Within DFT-HSE06, Na2LaO6I (space group R-3, #148) is found to have a lattice constant a of 5.816 Å and a lattice constant c of 14.12 Å.
Within DFT-PBEsol, ordered Cs0.5Rb0.5F2 (space group Cmmm, #65) is found to have a volume of 19 Å³ per atom.
Within DFT (LDA), a Sb-on-Si substitution (4-fold site) in Mo2CoNiSi2 (space group R3m, #160) (1 out of 8) (remark: doubtful: it includes the strain energy of another functional's geometry) is found to have a substitution energy of 1.0 eV.
Within HISS, TiSn3S4Te4 (space group C2, #5) is found to have a density of states within about 0.4 eV of the Fermi level of 0.220 states/eV per atom.
A sheet of TaMoS2Se2 (space group Pmc2_1, #26) (2L) was studied in r2SCAN+rVV10, where its calculated band gap equals 0.0 eV.
Ta17VN18 (space group R3m, #160) was studied in DFT-r2SCAN, where its density of states within about 0.4 eV of the Fermi level equals 0.045 states/eV per atom.
Within r2SCAN-L, a neutral Sc-on-In antisite in ScIrCoIn (space group F-43m, #216) (simulation box of 32 atoms) (remark: doubtful) is found to have a density of states within about 0.4 eV of the Fermi level of 0.423 states/eV per atom.
Within vdW-DF3-opt1, a Cl-on-C substitution in Ti2GaC MAX phase (1 out of 8) (remark: doubtful: it includes the strain energy of another functional's geometry) is found to have a substitution energy of 1.3 eV.
Within HISS, a (100) film of RuIr2Co (thickness ≈ 8 Å, indexed as {110} in the underlying tetragonal cell, Pt substituted for the outermost Ru) (remark: doubtful) is found to have a work function of 5.0 eV.
Within rVV10, an Y-on-Bi substitution (next to 3 Cl and 3 Se) in Bi2SSeCl2 (space group P3m1, #156) (1 out of 8) is found to have a substitution energy of -4.4 eV.
Within DFT-HSE06, a (11-20) slab of BaBi2O6 (space group P-31m, #162) (11.2 Å thick film) is found to have an ionization potential of 8.1 eV.
A (0 0 1) slab of Fe2Ni (space group Cmcm, #63) (6.8 Å thick film) was studied in DFT-PBEsol, where its work function equals 4.5 eV.
Within DFT (LDA), a neutral Si-on-Fe antisite in FeCo3Si4 (space group R3, #146) (simulation box of 32 atoms) is found to have a density of states within about 0.4 eV of the Fermi level of 0.369 states/eV per atom, a net spin moment of the cell of 0.000 μB and a largest spin moment on one atom of 0.000 μB.
A P-on-Ge substitution (site 2 of 3) in ordered Sn0.4Ge0.6 (space group C2/m, #12) (1 out of 18) was studied in PET-OMat-S (machine-learned potential), where its substitution energy equals 0.3 eV.
Ca3MnCo2Ru3P6 (space group F222, #22) was studied in DFT-PBEsol, where its calculated band gap equals 0.0 eV.
Within DFT-HSE06, a (11-20) slab of ordered Hf0.5Ti0.5Pd2Al (space group P-6m2, #187) (6.3 Å thick film) is found to have a calculated band gap of 0.0 eV.
Within SG4, Au substituting for Zn in Ti3WZn2 (space group P4/mmm) (1 in 8) (remark: doubtful: it includes the strain energy of another functional's geometry) is found to have a substitution energy of -0.5 eV.
Within r2SCAN+rVV10, Nb3VO10 (space group Pm, #6) (remark: doubtful: the cell and its end members may not have kept one structure) is found to have an energy of mixing from V2O5 and Nb2O5 in the Pmmn structure of 13.69 meV/atom.
Within MACE-MPA-0 (machine-learned potential), a Cd-on-Ga substitution in Mg8Ga (space group I4/mmm, #139) (1 out of 8) is found to have a substitution energy of 0.0 eV.
Within DFT-r2SCAN, a Hf-on-Mo substitution (next to 4 Mo and 4 Nb) in TaNb2Mo3 (space group Cmmm, #65) (1 out of 12) is found to have a density of states within about 0.4 eV of the Fermi level of 0.831 states/eV per atom.
Within r2SCAN+SOC, a (1 0 0) slab of V9W (space group P2_1/m, #11) (14.0 Å thick film) (remark: doubtful: it includes the strain energy of another functional's geometry) is found to have a surface energy of 3.1 J/m².
Within DFT-PBEsol, I substituting for Te (5-fold site) in Ge2SbTe4 (space group P-1) (1 in 20) is found to have a density of states within about 0.4 eV of the Fermi level of 0.344 states/eV per atom.
A (1 1 1) slab of L12 ZrAl3 (space group Pm-3m, #221) (11.8 Å thick film) was studied in DFT-HSE06, where its density of states within about 0.2 eV of the Fermi level equals 0.230 states/eV per atom.
Within TASK, a (11-20) slab of BaIrO3 (space group P6_3mc, #186) (11.4 Å thick film) (remark: doubtful) is found to have a work function of 3.9 eV.
A S-on-O substitution (site 2 of 3) in Sr2SnO4 (space group P4_2/ncm, #138) (1 out of 16) was studied in DFT-r2SCAN, where its substitution energy equals 4.0 eV.
In2GeS (space group I-42d, #122) was studied in DFT-r2SCAN, where its mean electron effective mass equals 0.03 electron masses.
Within PET-OMAD-S (machine-learned potential), TaNbN (space group P21/m) is found to have a formation energy of -1.0 eV per atom.
Within DFT-PBEsol, a vanadium-on-Cd substitution in zinc blende CdS (1 out of 16) is found to have a largest spin moment on one atom of 2.127 μB.
SiSSe (space group P-1, #2) was studied in rVV10, where its calculated widest gap near the Fermi level equals 2.435 eV and its calculated gap between filled and empty levels equals 2.435 eV.
L12 TiPt3 (space group Pm-3m, #221) was studied in PBEsol+DMFT, where its largest lasting moment of a d shell in the paramagnet equals 0.081 μB and its largest instantaneous moment of a d shell equals 1.554 μB.
Within DFT-r2SCAN, LaZrNbN3 (space group P2_1/m, #11) is found to have a lattice constant a of 5.786 Å, a lattice constant b of 3.331 Å, a lattice constant c of 8.584 Å, a density of 7.529 g/cm³, a mean distance to the nearest neighbour of 2.254 Å and a β of the conventional cell of 103.3 °.
Within r2SCAN+SOC, Sn substituting for Al (site 3 of 4) in Ti3Al7 (space group P-1) (1 in 21) is found to have a density of states within about 0.4 eV of the Fermi level of 0.450 states/eV per atom.